DFT results

tetragonal YZnSn2 (P4/nmm) by HSE → DOS near EF (about ±0.2 eV) 0.358 states/eV per atom
rhombohedral LaCuGa2 (R-3m) by r²SCAN+SOC → DOS near EF (about ±0.2 eV) 0.466 states/eV per atom, Fermi-surface average of vF 5.438 10⁵ m/s
NaCl-type ZnS by DFT-LDA → DOS near EF (about ±0.2 eV) 0.232 states/eV per atom, Fermi-surface average of vF 4.120 10⁵ m/s
trigonal La2Cu (P-3m1) by r²SCAN → DOS near EF (about ±0.2 eV) 0.927 states/eV per atom, Drude plasma frequency for light polarized along c 4.290 eV, c-axis resistivity scaling figure of merit (ρ0λ) 12.62 10⁻¹⁶ Ω m²
BaHgAsH (P4/nmm) by GGA-PBEsol → DOS near EF (about ±0.2 eV) 0.136 states/eV per atom
La3Zn2Si (Cmmm), on the lattice of La3Zn2Ga by BEEF-vdW → DOS near EF (about ±0.2 eV) 0.896 states/eV per atom
rhombohedral TaO (R-3m) by TM → DOS near EF (about ±0.2 eV) 0.428 states/eV per atom, Fermi-surface average of vF 7.756 10⁵ m/s
Hf3Mo2Pd (P4/mmm), on the lattice of Nb3Mo2Pd by HSE → DOS near EF (about ±0.2 eV) 0.648 states/eV per atom
hexagonal CaAuAs (P-62m) by mBEEF → DOS near EF (about ±0.2 eV) 0.113 states/eV per atom
trigonal TaV5 (P-3m1) by AM05 → DOS near EF (about ±0.2 eV) 1.597 states/eV per atom
tetragonal HfTiAg2 (P4mm) by DFT-LDA → DOS near EF (about ±0.2 eV) 0.548 states/eV per atom, Fermi-surface average of vF 4.458 10⁵ m/s
cubic OsPdAs (F-43m) by r²SCAN+rVV10 → DOS near EF (about ±0.2 eV) 0.394 states/eV per atom, Fermi-surface average of vF 7.830 10⁵ m/s